Calculated properties

- Cu1 Pt1 Ru2 Zn1 [C2/c]: hybrid DFT (HSE06) volume 13.7 Å³/atom